DFT results

CCSD(T)//PBE0-D3(BJ) run on the gas-phase reaction In(iPr)Cl2 → InHCl2 + propene (remark: not checked against measurements) finished: heat of reaction at 298 K (ΔH, negative if exothermic) = 99.8 kJ/mol
CCSD(T)//ωB97X-D3(BJ) run on gaseous Zn(vinyl)2, name: divinylzinc (remark: not checked against measurements) finished: vertical ionization energy = 9.59 eV, AIE = 9.13 eV
RPBE//rev-vdW-DF2 run on CuO(iPr-amd) adsorbed on Cu(111), iPr-amd: N,N'-diisopropylacetamidinate (remark: the same calculation in rev-vdW-DF2 missed its lab check) finished: formation energy relative to Cu(s), CH₄(g), NH₃(g), H₂O(g) and H₂(g) = 10.50 eV
rev-vdW-DF2 run on subsurface Si interstitial in Al₃Sc(111) (Al/Sc termination), energetically most favourable site up to 2.15 Å into the slab, at 1.1 Si atoms per square nanometre (remark: metastable, as a structure with a displaced host atom lies lower) finished: frequency ν of the softest of the three localized Si modes with the host held fixed = 189 1/cm, middle of the three vibrational frequencies of Si (host atoms fixed) = 190 1/cm, Si local vibrational mode (LVM) frequency, highest of three, host frozen = 204 1/cm